crystal  symmetry  theory  bulk modulus [GPa]
Zr3TiSi4  Pm  r²SCAN  149
CuGe$_3$Y$_3$  #12  r²SCAN  88